{"formula": "B4 Sr1 Ta1", "sg": "P6/mmm, hexagonal", "xc": "RPA@r2SCAN", "formation energy per atom [eV atom⁻¹]": -0.42}
{"formula": "Ca6 Hf1 S8", "sg": "Fm-3m, cubic", "xc": "r2SCAN meta-GGA", "formation energy per atom [eV atom⁻¹]": -2.34}
{"formula": "HfNiGeSi", "sg": "P4/nmm", "xc": "r2SCAN meta-GGA", "formation energy per atom [eV atom⁻¹]": -0.61}
{"formula": "Ba1 Cu1 La1 S2 Se1", "sg": "Cmcm, orthorhombic", "xc": "BLYP", "remark": "doubtful: it includes the strain energy of another functional's geometry", "formation energy per atom [eV atom⁻¹]": -1.79}
{"formula": "HfSi2C3", "sg": "P3m1", "xc": "PET-MAD-S 1.6 (machine-learned potential)", "remark": "doubtful: it includes the strain energy of another functional's geometry", "formation energy per atom [eV atom⁻¹]": 0.53}
{"formula": "Cd1 Pb4 Te5", "sg": "C2/m, monoclinic", "xc": "r2SCAN meta-GGA", "formation energy per atom [eV atom⁻¹]": -0.48}
{"formula": "Cd1 Ge1 K2 Se4", "sg": "I-4, tetragonal", "xc": "r2SCAN meta-GGA", "formation energy per atom [eV atom⁻¹]": -0.93}
{"formula": "C4 Ge2 Sn3 V3", "sg": "Pmm2, orthorhombic", "xc": "r2SCAN meta-GGA", "formation energy per atom [eV atom⁻¹]": 0.43}
{"formula": "Bi2 S4 Sb1", "sg": "Imma, orthorhombic", "xc": "DFT (PBEsol)", "formation energy per atom [eV atom⁻¹]": -0.27}
{"formula": "Au2 Nb1 Pd9", "sg": "I4/mmm, tetragonal", "xc": "MACE-MPA-0 (machine-learned potential)", "formation energy per atom [eV atom⁻¹]": -0.22}
{"formula": "Ag1 Au3 O4", "sg": "P-1, triclinic", "case": "P-1 order with 46% unlike pairs", "xc": "SOGGA", "remark": "doubtful: it includes the strain energy of another functional's geometry", "formation energy per atom [eV atom⁻¹]": -0.07}
{"formula": "InGa2BP4", "sg": "P-4m2", "xc": "MS1", "formation energy per atom [eV atom⁻¹]": -0.17}
{"formula": "Hf1 Mn1 Pd1", "sg": "I4mm, tetragonal", "xc": "r2SCAN meta-GGA", "formation energy per atom [eV atom⁻¹]": -0.45}
{"formula": "Cd2CoPtN", "sg": "P4/mmm", "xc": "DFT (PBEsol)", "formation energy per atom [eV atom⁻¹]": 0.17}
{"formula": "Cd1 F6 Mg1 Na2", "sg": "R3, rhombohedral", "xc": "SevenNet-0 (machine-learned potential)", "formation energy per atom [eV atom⁻¹]": -2.78}
{"formula": "W2TiTe6", "sg": "P-6m2", "xc": "MS1", "remark": "doubtful: it includes the strain energy of another functional's geometry", "formation energy per atom [eV atom⁻¹]": -0.24}